Relaxed structures from a DFT study of H2 adsorbed on bare GaAs(110)

They can include metastable forms and reference structures, such as a clean host or a free molecule. Learned potentials proposed many of the starting structures, and made any amorphous part.

A slab (As30Ga30H2), relaxed in r2SCAN+rVV10 with the first 24 atoms held:
62
Lattice="11.9803 0 0 0 11.2952 0 0 0 25" pbc="T T F"
As 1.997 1.584 5
As 5.99 1.583 5.001
As 9.984 1.584 5
As 1.997 7.231 5
As 5.99 7.231 5
As 9.984 7.231 5
Ga 0 0.397 5.671
Ga 3.993 0.396 5.671
Ga 7.987 0.396 5.671
Ga 0 6.044 5.671
Ga 3.993 6.044 5.671
Ga 7.987 6.044 5.671
Ga 1.996 2.787 7.159
Ga 5.99 2.787 7.159
Ga 9.984 2.787 7.159
As 0 4.211 7.239
As 3.993 4.21 7.239
As 7.987 4.21 7.239
Ga 1.997 8.434 7.158
Ga 5.99 8.434 7.159
Ga 9.984 8.434 7.158
As 0 9.858 7.238
As 3.994 9.858 7.238
As 7.987 9.858 7.238
As 1.997 1.431 9.231
As 5.99 1.431 9.231
As 9.984 1.431 9.231
Ga -0.001 5.647 9.232
Ga 3.994 5.644 9.233
Ga 7.987 5.646 9.232
As 1.997 7.079 9.231
As 5.99 7.08 9.232
As 9.983 7.081 9.231
Ga 0.001 11.292 9.233
Ga 3.994 11.292 9.233
Ga 7.987 11.292 9.233
As 0 4.212 11.225
As 3.994 4.206 11.225
As 7.987 4.21 11.225
As 0.001 9.858 11.228
As 3.993 9.859 11.226
As 7.986 9.858 11.228
Ga 1.994 2.786 11.303
Ga 5.992 2.785 11.304
Ga 9.984 2.788 11.301
Ga 1.998 8.435 11.302
Ga 5.989 8.435 11.304
Ga 9.984 8.436 11.302
Ga -0.001 0.4 12.793
Ga 3.992 0.389 12.808
Ga 7.987 0.4 12.793
Ga 3.995 6.041 12.789
Ga 7.99 6.045 12.79
Ga 11.978 6.046 12.79
As 1.994 1.59 13.46
As 5.992 1.587 13.461
As 9.983 1.588 13.462
As 1.999 7.229 13.46
As 5.991 7.228 13.461
As 9.984 7.235 13.463
H 3.85 9.754 14.861
H 4.084 10.367 15.22

A slab (As30Ga30H2), relaxed in r2SCAN+rVV10 with the first 24 atoms held:
62
Lattice="11.9803 0 0 0 11.2952 0 0 0 25" pbc="T T F"
As 1.997 1.584 5
As 5.99 1.583 5.001
As 9.984 1.584 5
As 1.997 7.231 5
As 5.99 7.231 5
As 9.984 7.231 5
Ga 0 0.397 5.671
Ga 3.993 0.396 5.671
Ga 7.987 0.396 5.671
Ga 0 6.044 5.671
Ga 3.993 6.044 5.671
Ga 7.987 6.044 5.671
Ga 1.996 2.787 7.159
Ga 5.99 2.787 7.159
Ga 9.984 2.787 7.159
As 0 4.211 7.239
As 3.993 4.21 7.239
As 7.987 4.21 7.239
Ga 1.997 8.434 7.158
Ga 5.99 8.434 7.159
Ga 9.984 8.434 7.158
As 0 9.858 7.238
As 3.994 9.858 7.238
As 7.987 9.858 7.238
As 1.997 1.431 9.232
As 5.991 1.432 9.231
As 9.984 1.431 9.231
Ga 0.001 5.646 9.233
Ga 3.993 5.644 9.233
Ga 7.988 5.646 9.232
As 1.998 7.08 9.232
As 5.99 7.079 9.231
As 9.985 7.08 9.231
Ga 0.001 11.292 9.233
Ga 3.994 11.292 9.233
Ga 7.987 11.293 9.232
As 0.001 4.209 11.226
As 3.994 4.207 11.226
As 7.988 4.211 11.225
As 0.001 9.858 11.228
As 3.994 9.859 11.225
As 7.987 9.858 11.228
Ga 1.997 2.784 11.305
Ga 5.993 2.786 11.303
Ga 9.984 2.788 11.301
Ga 1.998 8.435 11.304
Ga 5.99 8.435 11.301
Ga 9.984 8.436 11.302
Ga 0.001 0.398 12.794
Ga 3.998 0.389 12.807
Ga 7.989 0.401 12.792
Ga 3.991 6.042 12.79
Ga 7.99 6.046 12.79
Ga 11.979 6.045 12.789
As 1.997 1.585 13.464
As 5.995 1.59 13.46
As 9.985 1.588 13.461
As 1.995 7.23 13.462
As 5.989 7.228 13.459
As 9.985 7.235 13.462
H 4.271 9.744 14.84
H 3.909 10.297 15.187

A slab (As30Ga30H2), relaxed in r2SCAN+rVV10 with the first 24 atoms held:
62
Lattice="11.9803 0 0 0 11.2952 0 0 0 25" pbc="T T F"
As 1.997 1.584 5
As 5.99 1.583 5.001
As 9.984 1.584 5
As 1.997 7.231 5
As 5.99 7.231 5
As 9.984 7.231 5
Ga 0 0.397 5.671
Ga 3.993 0.396 5.671
Ga 7.987 0.396 5.671
Ga 0 6.044 5.671
Ga 3.993 6.044 5.671
Ga 7.987 6.044 5.671
Ga 1.996 2.787 7.159
Ga 5.99 2.787 7.159
Ga 9.984 2.787 7.159
As 0 4.211 7.239
As 3.993 4.21 7.239
As 7.987 4.21 7.239
Ga 1.997 8.434 7.158
Ga 5.99 8.434 7.159
Ga 9.984 8.434 7.158
As 0 9.858 7.238
As 3.994 9.858 7.238
As 7.987 9.858 7.238
As 1.996 1.431 9.231
As 5.99 1.431 9.231
As 9.984 1.431 9.231
Ga 0 5.646 9.232
Ga 3.993 5.644 9.233
Ga 7.987 5.646 9.232
As 1.997 7.08 9.231
As 5.99 7.079 9.231
As 9.984 7.08 9.231
Ga 0.001 11.292 9.233
Ga 3.993 11.292 9.233
Ga 7.986 11.292 9.233
As 0 4.211 11.225
As 3.993 4.206 11.224
As 7.987 4.21 11.225
As 0.001 9.858 11.228
As 3.994 9.859 11.226
As 7.986 9.858 11.228
Ga 1.995 2.785 11.304
Ga 5.992 2.785 11.304
Ga 9.984 2.788 11.301
Ga 1.998 8.435 11.303
Ga 5.989 8.435 11.303
Ga 9.984 8.436 11.302
Ga 0 0.399 12.793
Ga 3.993 0.389 12.808
Ga 7.987 0.399 12.793
Ga 3.993 6.041 12.788
Ga 7.989 6.045 12.79
Ga 11.978 6.045 12.79
As 1.995 1.589 13.461
As 5.992 1.588 13.461
As 9.984 1.587 13.462
As 1.997 7.228 13.46
As 5.99 7.228 13.46
As 9.984 7.235 13.463
H 3.985 9.73 14.853
H 3.995 10.379 15.224

A slab (As30Ga30H2), relaxed in r2SCAN+rVV10 with the first 24 atoms held:
62
Lattice="11.9803 0 0 0 11.2952 0 0 0 25" pbc="T T F"
As 1.997 1.584 5
As 5.99 1.583 5.001
As 9.984 1.584 5
As 1.997 7.231 5
As 5.99 7.231 5
As 9.984 7.231 5
Ga 0 0.397 5.671
Ga 3.993 0.396 5.671
Ga 7.987 0.396 5.671
Ga 0 6.044 5.671
Ga 3.993 6.044 5.671
Ga 7.987 6.044 5.671
Ga 1.996 2.787 7.159
Ga 5.99 2.787 7.159
Ga 9.984 2.787 7.159
As 0 4.211 7.239
As 3.993 4.21 7.239
As 7.987 4.21 7.239
Ga 1.997 8.434 7.158
Ga 5.99 8.434 7.159
Ga 9.984 8.434 7.158
As 0 9.858 7.238
As 3.994 9.858 7.238
As 7.987 9.858 7.238
As 1.996 1.431 9.231
As 5.99 1.431 9.231
As 9.983 1.431 9.231
Ga 0 5.645 9.233
Ga 3.994 5.646 9.232
Ga 7.987 5.646 9.232
As 1.996 7.08 9.231
As 5.99 7.08 9.231
As 9.984 7.08 9.232
Ga 0 11.291 9.233
Ga 3.993 11.292 9.232
Ga 7.987 11.292 9.233
As 0 4.207 11.225
As 3.993 4.212 11.225
As 7.987 4.21 11.225
As 0 9.859 11.227
As 3.993 9.859 11.228
As 7.987 9.858 11.228
Ga 1.999 2.786 11.303
Ga 5.99 2.788 11.301
Ga 9.982 2.786 11.304
Ga 1.996 8.435 11.302
Ga 5.99 8.436 11.302
Ga 9.984 8.435 11.304
Ga 0.001 0.39 12.808
Ga 3.994 0.4 12.793
Ga 7.987 0.4 12.793
Ga 3.995 6.047 12.791
Ga 7.984 6.045 12.79
Ga 11.978 6.042 12.789
As 1.999 1.59 13.461
As 5.99 1.588 13.462
As 9.982 1.589 13.462
As 1.995 7.229 13.46
As 5.99 7.235 13.463
As 9.982 7.229 13.461
H 0.125 9.751 14.867
H 11.903 10.374 15.226
